DFT results

[r2SCAN+rVV10] Ge(100)-(2×1), with one H on each dimer atom, etch step (*Ge)2(*GeH)Ge(OH) + H2O(g) → (*Ge)(*GeH)Ge(OH)2 + *GeH (H2O breaking the Ge-Ge back bond), 1.28 nm² cell: Ge-O distance at the transition state (a bond that the reaction forms) = 1.93 Å, Ge-H distance at the transition state (a bond that the reaction forms) = 1.81 Å, scissile O–H bond length in the transition structure = 1.21 Å, TS bond distance of the Ge–Ge bond cleaved in the reaction = 3.43 Å, lower bound for the imaginary wavenumber at the transition state = 777 cm⁻¹
[ωB97X-D3(BJ)] gaseous GaMe2(PH3)⁻, singlet, in loosely held pieces, anion of: dimethyl(phosphine)gallium: zero-point energy EZP = 2.524 eV
[LC-ωPBE-D3(BJ)/SMD//B3LYP-D4] solution-phase Si-Si bond oxidation of SiH(OH)2-SiH3 (Si cluster model, oxidizer: H2SO5, solvent: water), microsolvated by 3 additional waters, 1 M etchant with its components preassociated, oxidation in a single step (remark: this method missed its lab check): largest free energy barrier at 25 °C measured from the reactants or any preceding minimum = 82.0 kJ/mol, log10 of the Eyring rate constant per bond (s⁻¹) at 25 °C and 1 M preassociated etchant = -1.6
[HISS] a Ge dangling bond (backed by three Ge) with added NH2 near the interface of GeO2 on Ge(001), 1.4 Å into the Ge from interface 2 (remark: one site in one model; the site was built around H, so may be tight; a lower structure may be missing; the passivant also bonds to other atoms; its depth differs with its charge; not checked against measurements): passivation reaction energy (negative = exothermic) with N2 and H2 molecules as reservoirs, EF at mid-gap of Ge = -1.43 eV, energy change on passivation by NH3, giving off 1/2 H2, with the Fermi level at the centre of the germanium band gap (negative if energy is released) = -0.20 eV
[hybrid DFT (HSE06)] bixbyite yttrium oxide, vacancy–silicon complex (V(Y)–Si(Y)), charge -1, spin 1/2, on the Y site with 6 O at a mean 2.28 Å and the Y site with 6 O at a mean 2.28 Å, about C1 symmetry, nucleus: O with 4 Y at 2.21 to 2.33 Å, 2.78 Å from the atom with the most spin (remark: this charge is never the stable one): ¹⁷O Fermi contact term = -10.7 MHz, electron–nuclear dipolar coupling constant T for ¹⁷O (A∥ = A_iso + 2T) = -6.93 MHz, ¹⁷O quadrupole coupling constant = 0.73 MHz, EFG asymmetry parameter η = 0.26, ∫(ρ↑ − ρ↓) dV over the atom's Voronoi cell = 0.037 electrons, PAW-sphere s spin population of the atom = 0.002 electrons
[LAK on r2SCAN geometries] In-Ga-O in the amorphous phase (In:Ga at. ratio 1:1), Ga atom (bonded to 4 O; 3.25 Å from the defect) at interstitial H (charge -1; as H on metal; nearest metals Ga at 1.6 Å, In at 2.0 Å, Ga at 2.7 Å, In at 2.7 Å and Ga at 3.3 Å) (remark: such values missed their lab check; a learned potential made the glass; usually not the lowest form at this charge): C_Q(⁷¹Ga) = 18.9 MHz
[r2SCAN with half a core hole] amorphous In-Ga-Zn oxide (In:Ga:Zn = 1:3:2), O atom (neighbours Ga at 1.85 Å (which has 4 O), Zn at 1.88 Å (4 O), Ga at 1.92 Å (4 O)), defect-free, quenched sample 8, 1 eV broadening, energy scale calibrated to ZnO's measured peak (remark: such values missed their lab check; a learned potential made the glass): O K-edge onset energy (σ = 0.25 Mb) = 533.22 eV, centre of gravity of the oxygen K-edge X-ray absorption spectrum over 528–548 eV = 539.15 eV, location of the 1st of 3 maxima in the O K-edge absorption cross-section = 535.8 eV, O K-edge XAS peak position (peak 2 of 3) = 538.8 eV, O K-edge XAS peak energy E_peak (3rd of 3) = 544.6 eV
[PBE0-D3(BJ)//ωB97X-D3(BJ)] gas-phase reaction SiF(OH)3 + H2O → Si(OH)4 + HF: molar reaction enthalpy ΔrH at T = 298 K = 37.3 kJ/mol
[r2SCAN on HSE06 geometries] gallium arsenide, gallium-site platinum, charge -2, spin 1/2, about Cs symmetry, nucleus: As with 4 Ga at 2.45 to 2.47 Å, 6.1 Å from the atom with the most spin, mean of 2 alike: CQ(⁷⁵As) = -13.0 MHz, ∫(ρ↑ − ρ↓) dV over the atom's Voronoi cell = 0.024 electrons
[r2SCAN molecular dynamics] HCl-treated Si(110) (starting termination of one H per top Si, uptake of 4.8 HCl per nm²), recoil ejection of Cl from the surface, kick along the outward normal to the Cl atom, which has 1 Cl-Si bond to the surface and is outermost, 1.25 nm² cell at 0 K, one trajectory after a recoil of 4.766 eV, the departing fragment being the kicked atoms with any ligands that hung on them, less any that have broken away: spin moment integrated in the departing fragment's atomic spheres at 10.27 fs = 0.00 Bohr magnetons, spin moment integrated in the departing fragment's atomic spheres at 22.5 fs = 0.00 Bohr magnetons, spin moment integrated in the departing fragment's atomic spheres at 37.9 fs = 0.00 Bohr magnetons, spin moment integrated in the departing fragment's atomic spheres at 62.1 fs = 0.00 Bohr magnetons, spin moment integrated in the departing fragment's atomic spheres at 106.1 fs = 0.03 Bohr magnetons, spin moment integrated in the departing fragment's atomic spheres at 178.22 fs = 0.06 Bohr magnetons
[optB88-vdW//rev-vdW-DF2] reaction Ti(N(CH3)2)4* → Ti(CH3NCH2)(N(CH3)2)3* + H* on Si-terminated C54-TiSi2(111) precovered with 8.8 Si per nm², supercell area of 1.82 nm² (remark: the same calculation in rev-vdW-DF2 missed its lab check on clean surfaces' barriers; the search may have missed a lower arrangement of the layer): Ea,app (from the gas-phase reactant) = -0.70 eV
[RPBE ΔSCF on r2SCAN+rVV10 geometries] adsorbate-free Co(0001), surface Co atom (bonded to 9 Co, and to Cl of the adsorbate; 0.1 Å above the adsorbate-free surface's top heavy atom; one of 4 alike) beside reacted WOCl4 (split into Cl3OW (on Co) and Cl (on Co)), surface concentration Γ = 1.19 nm⁻² (remark: its lab check passed, but had no case like this; other products may be lower; about the mean of a spin-split line): Co 2p3/2 chemical shift referenced to the substrate's own Co 2p3/2 line = -0.19 eV
[DFT (r2SCAN)] zinc-blende InP [F-43m], Sb on In's site, net spin 1 μB at charge +1 and 0 μB at charge 0 (remark: such barriers missed their lab check, and real ones can be far lower): classical thermal barrier for electron capture from the 1D configuration-coordinate model, starting charge state +1 = 0.00 eV, ΔEb for e⁻ capture (Marcus), initial charge state +1 = 0.00 eV, classical barrier for hole capture at charge state 0 (configuration-coordinate diagram) = 0.87 eV, Marcus barrier for hole capture in charge state 0 = 0.76 eV
[scalar-relativistic r2SCAN] neutral Lu atom interacting with a second neutral Lu atom in vacuum, pair potential normalized to the Coulomb repulsion of the bare nuclei, lowest electronic state obtained (remark: not checked against measurements): screening function at an interatomic distance of 0.9 Å = 0.00527, screening function at an interatomic distance of 1 Å = 0.00347, screening function at an interatomic distance of 1.1 Å = 0.00232, screening function at an interatomic distance of 1.2 Å = 0.00159, screening function at an interatomic distance of 1.3 Å = 0.00109, screening function at an interatomic distance of 1.4 Å = 0.000749
[r2SCAN ΔSCF on r2SCAN+rVV10 geometries] adsorbate-free Cu(100), N atom (bonded to N, and to 2 Cu of the surface) of intact adsorbed N2O, surface concentration Γ = 0.99 nm⁻² (remark: not checked against measurements; at best metastable, as a reacted form is lower): N 1s XPS BE shift (ref. N bonded to N in N2O gas, adsorbate-free surface WF added) = -6.65 eV, ΔBE_initial(N 1s) vs N bonded to N in gas-phase N2O (adsorbate-free surface WF added) = -1.31 eV, screening contribution to the N 1s binding energy shift vs. N bonded to N in gaseous N2O (adsorbate-free surface work function added) = -5.34 eV
[DFT (r2SCAN)] cubic carbon [Fd-3m], tin–oxygen complex (Sn(C)–O(C)), charge -2, C1 but nearly Cs symmetry, atom: the defect's O, with 1 C and 1 Sn as neighbours: ∠C–O–Sn = 118 deg
[rev-vdW-DF2] 4H-SiC(0001) slab whose top Si atoms each carry one OH, ordered monolayer of the aminosilane C10H17NSi (O-H* + R-SiMe2(NMe2) → O-SiMe2R* + HNMe2, R = phenyl), 2-molecule cell, 3.05 molecules/nm² (remark: not checked against measurements; on the hexagonally stacked one of this polytype's two terraces): reaction energy per molecule relative to the uncoated surface and gas-phase molecules (negative = favorable) = 0.00 eV, reaction energy per unit area relative to the uncoated surface and gas-phase molecules (negative = favorable) = 0.0 eV/nm²
[hybrid DFT (HSE06)] β-Ga2O3 [C2/m], Se on O's site, charge +1, spin 1/2, on the O site with 3 Ga at a mean 1.91 Å, about C1 symmetry, nucleus: Ga with 3 O at 1.81 to 1.83 Å and 1 Se at 2.32 Å, 2.32 Å from the atom with the most spin (remark: this charge is never the stable one; the isotropic part lacks core polarization): ⁶⁹Ga principal hyperfine coupling constant (smallest in magnitude) = -39.0 MHz, ⁶⁹Ga principal hyperfine coupling constant (second largest in magnitude) = -40.5 MHz, ⁶⁹Ga A-tensor eigenvalue of largest magnitude = -43.9 MHz
[r2SCAN+rVV10] sphalerite-type ZnS(110) with a 2:1 mix of molecular and dissociated (SH + H) H2S, totaling one molecule per surface Zn, band of the free S-H stretch of hydrogen-bonded SH2 bonded to Zn (one mode per cell) at the reacting site before the step S-H* + HfCl4 → S-HfCl3* + HCl, 1.2 nm² surface cell (remark: not checked against measurements): IR intensity per cell from the dynamic dipole normal to the surface = 0.0 km/mol
[optB88-vdW//rev-vdW-DF2] SiH2I2* → SiH2I* + I* on Co/Si-terminated CoSi(100) with 3.2 Me-amd per nm², 1.56 nm² cell, Me-amd: N,N'-dimethylacetamidinate (remark: the same calculation in rev-vdW-DF2 missed its lab check on clean surfaces' barriers; the layer has a lower arrangement that the search missed; the saddle has no imaginary mode on a rigid slab; the saddle is mainly another motion than the bond's breaking; it binds differently on the clean surface; the clean surface's cell may differ in width): change in apparent activation energy relative to the clean surface, both measured from the gas phase = 2.03 eV
[HSE06 on r2SCAN+rVV10 geometries] polar orthorhombic (Pca21) HfO2 with Na on 6.25% of the cation sites and compensating vacancies on 4.69% of the O sites, stress-free, one quasi-random Hf30Na2O61 cell, uniform polarization reversal through the tetragonal structure (remark: the tetragonal structure is distorted): calculated band gap (at the transition state) = 5.7 eV
[ωB97M-V/SMD//B3LYP-D4] wet-etch step in which HF in water breaks the Si–Si bond of the SiH3-SiH3 model of silicon, 6 added explicit waters, c(etchant) = 1 mol/L, along the associative path (remark: this method missed its lab check): largest free energy barrier at 25 °C measured from the reactants or any preceding minimum = 94.1 kJ/mol, log₁₀(k_TST/s⁻¹) per bond (25 °C, [etchant] = 1 M) = -3.7, log_10 of the per-bond second-order Eyring rate constant (M⁻¹ s⁻¹) at 25 °C in the dilute limit = -3.7
[PBEsol ΔSCF on HSE06 geometries] amorphous HfO2 on amorphous In2O3, Hf atom (bonded to 5 O at 1.89 to 2.17 Å; 3.2 Å from the defect's centre; 2.2 Å into the amorphous HfO2 from the interface) at an O vacancy with 2 La in place of 2 Hf beside it (charge +2; 1.5 Å into the amorphous HfO2 from the interface) in a stack (remark: atoms' shifts narrowly missed their lab check; one small model of the interface; includes a wider rearrangement of the stack; the frozen core made Hf's shifts 21% too large in test molecules): core-level shift (CLS) of Hf 4f from its mean binding energy inside the pristine (defect-free) amorphous HfO2 = -0.02 eV, initial-state (IS) core-level shift ΔEIS of Hf 4f, with the mean binding energy inside the defect-free amorphous HfO2 taken as zero = -0.03 eV, final-state contribution to the Hf 4f core-level shift relative to the mean line inside defect-free amorphous HfO2 = 0.01 eV
[DFT (r2SCAN)] a-In–Ga–Zn–O with cation ratio In:Ga:Zn = 3:1:2, In atom (bonded to 6 O; 3.72 Å from the defect) at an O vacancy with one H 2.3 Å away (charge -1; as H on metal; the missing O was bonded to 3 In and 1 Ga; the metals nearest to the vacant site are Ga at 1.8 Å, In at 2.1 Å, In at 2.3 Å, In at 2.7 Å and Zn at 3.0 Å) (remark: not checked against measurements; a learned potential made the glass; the structure isn't a minimum in HSE06; it may ionize in a larger cell; metals trap two of the electrons, and in HSE06 such forms are almost never as stable as charge +1; without the cell's charged background, about 0.2 eV higher per unit of positive charge; with the core hole its sign may differ): initial-state In 1s core-level shift (CLS) from the mean In binding energy in the defect-free film = -0.06 eV, defect-induced initial-state shift in the In 1s binding energy of the same atom = -0.07 eV